{"formula": "non-crystalline SiCN hydrogenated to 39 at.% H (cell formula Si₃₆N₂₂C₂₈H₅₄)", "case": "reaction Si-C + HCl → Si-Cl + H-C of one molecule with one Si-C bond, at one 1.85 Å bond picked as typical, with the attacked Si bonded to 1 H, 1 N and 2 C, and the leaving C to 1 H and 3 Si at angles of 106°, 110° and 116° to the bond", "xc": "transition-state theory on r²SCAN+rVV10", "remark": "not checked against measurements; the glass is a bond-switching model; the highest of 2 saddles; rough, as the saddle's unstable mode wasn't resolved; no tunnelling or back reaction", "pre-exponential factor including the ZPE term at 900 °C (log10 of the value in s⁻¹)": 12.0}
{"formula": "OSG (SiCOH) with one methyl group per three Si atoms (modeled as Si₃₀C₁₀O₅₅H₃₀)", "case": "reaction Si-O + HCl → Si-Cl + H-O of one molecule with one Si-O bond, at one 1.62 Å bond picked as typical, with the attacked Si bonded to 4 O, and the leaving O to 2 Si at an angle of 137° to the bond", "xc": "transition-state theory on r²SCAN+rVV10", "remark": "not checked against measurements; the glass is a bond-switching model; the highest of 2 saddles; rough, as the saddle's unstable mode wasn't resolved; a higher saddle may lie on the way; no tunnelling or back reaction", "pre-exponential factor including the ZPE term at 900 °C (log10 of the value in s⁻¹)": 11.9}
{"formula": "borophosphosilicate glass (Si₂₈B₆P₄O₇₅, B:P:Si = 3:2:14)", "case": "reaction P-O + NH3 → P-NH2 + H-O of one molecule with one P-O bond, at one 1.57 Å bond picked as typical, with the attacked P bonded to 4 O, and the leaving O to 1 P and 1 Si at an angle of 138° to the bond", "xc": "transition-state theory on r²SCAN+rVV10", "remark": "not checked against measurements; the glass is a bond-switching model; other bonds change too; the highest of 2 saddles; the H passes by way of another atom; includes the molecule's move from another atom, where it may react more easily; a higher saddle may lie on the way; no tunnelling or back reaction", "pre-exponential factor including the ZPE term at 25 °C (log10 of the value in s⁻¹)": 15.6, "base-10 logarithm of the unimolecular rate constant in s⁻¹ for reaction of the pre-reactive complex at 400 °C": 0.3, "pre-exponential factor including the ZPE term at 400 °C (log10 of the value in s⁻¹)": 14.3, "base-10 logarithm of the unimolecular rate constant in s⁻¹ for reaction of the pre-reactive complex at 900 °C": 5.9, "pre-exponential factor including the ZPE term at 900 °C (log10 of the value in s⁻¹)": 13.9}
{"formula": "glassy SiO_x at x = 1.5 (Si₄₄O₆₆ structural model)", "case": "reaction Si-O + HF → Si-F + H-O of one molecule with one Si-O bond, at one 1.66 Å bond picked for a low transition state, with the attacked Si bonded to 3 O and 1 Si, and the leaving O to 2 Si at an angle of 121° to the bond", "xc": "transition-state theory on r²SCAN+rVV10", "remark": "not checked against measurements; the glass is a bond-switching model; the highest of 2 saddles; no tunnelling or back reaction", "pre-exponential factor including the ZPE term at 900 °C (log10 of the value in s⁻¹)": 12.4}